Computed values

tetragonal Ti2RhNiAg2Al2 (P4mm, no. 99); rev-vdW-DF2; density of states within about 0.4 eV of the Fermi level 0.587 states/eV per atom
Na2WF6 (Immm); r2SCAN-L; formation energy -2.6 eV/atom